Crystal  Space group  Theory  Remark  Formation energy from the elements [eV atom⁻¹]
Cl6NO2P  C2/m, no. 12  DFT (LDA)  -  -0.58
Li4Sb2Sr  R-3m, no. 166  DFT-HSE06  -  -0.89
MgTiCu4  F-43m  DFT-HSE06  doubtful: it includes the strain energy of another functional's geometry  0.01
KIBr2  P63/mmc  rev-vdW-DF2  -  -1.16